Calculated properties

r²SCAN+rVV10 gives a (001)-oriented ferroelectric BaTiO3 film (P4mm) sandwiched between short-circuited TiN(001) electrodes (17 cation planes thick, ending in TiO2, rock-salt TiN strained to fit the film, abrupt single-domain model, at the interface that the polarization points away from) (remark: not checked against measurements; the electrode is strained by up to 6.1%) a contact density N/A for Ti(film)–Ti(electrode) pairs of 25.4 per nm², a minimum Ti–Ti contact distance across the film/electrode interface of 2.93 Å and an avg. film-to-electrode Ti–Ti contact length of 2.93 Å.